PBE+D3(BJ) predicts that a sheet of ZrTiSe3Te (space group Pm) (1 layer) has a formation energy of -0.98 eV/atom.
r2SCAN+D3(BJ) gives an atomically thin sheet of ScHO2 (space group Cmc21, No. 36) (2 layers) an ionization energy of 5.57 eV.